Calculated properties

compound  symmetry  case  measured  theory  remark  result
TiW4Ru5  P4/mmm  Ta substituting for W (site 1 of 2), 25% Ta  -  r²SCAN  -  density of states within about 0.4 eV of the Fermi energy 0.848 states/eV per atom
tetragonal YLuB4C4  No. 83  neutral V_C, 40-atom host supercell  -  GGA-PBEsol  -  density of states within about 0.4 eV of the Fermi energy 0.172 states/eV per atom
hexagonal TaMoSe4  No. 187  Bi_Se (next to 3 Ta), site fraction 1/16  -  r²SCAN  -  density of states within about 0.4 eV of the Fermi energy 0.275 states/eV per atom
tetragonal MgCuO2  No. 141  neutral V_Mg, 32-atom host supercell  -  GGA-PBE  -  density of states within about 0.4 eV of the Fermi energy 0.428 states/eV per atom
tetragonal LaIrSi3  No. 107  neutral V_La, 25-atom host supercell  -  r²SCAN  -  density of states within about 0.4 eV of the Fermi energy 0.308 states/eV per atom
tetragonal Pt5AlP  No. 123  -  -  GGA-PBEsol  -  density of states within about 0.4 eV of the Fermi energy 0.205 states/eV per atom
hexagonal NaCuAs  No. 194  -  -  LDA  doubtful  density of states within about 0.4 eV of the Fermi energy 0.530 states/eV per atom
Zr3HfCr2N6  P-62m  -  -  GGA-PBEsol  -  density of states within about 0.4 eV of the Fermi energy 0.586 states/eV per atom; spin polarisation near the Fermi level 26.11 %; largest on-site spin moment 1.153 μB; E_mix (ref. ZrHfN2 and ZrCrN2, both P-6m2) 0.190 meV per atom
RuCuAl4  I422  -  -  optB88-vdW  -  density of states within about 0.4 eV of the Fermi energy 0.490 states/eV per atom
monoclinic Hf2ZrC3  No. 12  -  -  GGA-PBEsol  -  density of states within about 0.4 eV of the Fermi energy 0.153 states/eV per atom
tetragonal LaRuSi  No. 129  Ni_Ru, site fraction 1/8  -  GGA-PBE  -  density of states within about 0.4 eV of the Fermi energy 0.613 states/eV per atom
MoB  I41/amd  (110) surface, 6.6 Å film  -  GGA-PBEsol  -  density of states within about 0.4 eV of the Fermi energy 0.502 states/eV per atom
tetragonal diiron arsenide  No. 129  Pt_Fe (12-fold site), site fraction 1/16  -  GGA-PBEsol  -  density of states within about 0.4 eV of the Fermi energy 0.957 states/eV per atom; spin polarisation near the Fermi level -50.99 %; net spin magnetic moment per cell 23.47 μB; largest on-site spin moment 2.216 μB
PdAuSn8  C2  In substituting for Sn (site 1 of 2), 1 in 24  -  r²SCAN  -  density of states within about 0.4 eV of the Fermi energy 0.369 states/eV per atom
AlB2-type yttrium diboride  -  -  -  rev-vdW-DF2  -  density of states within about 0.4 eV of the Fermi energy 0.334 states/eV per atom
PtCu3Al8  C222  neutral Al-on-Cu antisite (site 2 of 3), 36-atom cell  -  RPBE  -  density of states within about 0.4 eV of the Fermi energy 0.357 states/eV per atom
tetragonal AgCuIn4  No. 97  Ge_In, 6.25% Ge substitution  -  r²SCAN  -  density of states within about 0.4 eV of the Fermi energy 0.335 states/eV per atom
rhombohedral RuPdSi4  No. 166  Ge_Si (10-fold site), site fraction 1/16  -  r²SCAN  -  density of states within about 0.4 eV of the Fermi energy 0.346 states/eV per atom
Cu2Sb-type manganese aluminum germanide  No. 129  -  ordered moment 1.7 μB (Cu2Sb type, for Mn, M(I) site)  r²SCAN  -  density of states within about 0.4 eV of the Fermi energy 0.353 states/eV per atom; spin polarisation near the Fermi level 32.01 %; largest on-site spin moment 2.592 μB
trigonal Al8N5P3  No. 156  Pb_Al (site 5 of 8), 4.17% Pb substitution  -  LDA  -  density of states within about 0.4 eV of the Fermi energy 0.055 states/eV per atom
monoclinic TiNb2TaC4  No. 10  neutral Nb_Ti, 32-atom host supercell  -  GGA-PBE  -  density of states within about 0.4 eV of the Fermi energy 0.343 states/eV per atom
tetragonal Al2AsN  No. 115  -  -  GGA-PBEsol  -  density of states within about 0.4 eV of the Fermi energy 0.207 states/eV per atom
tetragonal AgAl3  No. 123  Ga_Al (next to 4 Ag and 8 Al), 1-in-24 doping, with -1% equibiaxial strain parallel to (001)  -  MS2  -  density of states within about 0.4 eV of the Fermi energy 0.316 states/eV per atom
tetragonal Ba2CuHgS4  No. 123  Bi_Hg, site fraction 1/4  -  PBE+D3(BJ)  doubtful  density of states within about 0.4 eV of the Fermi energy 0.209 states/eV per atom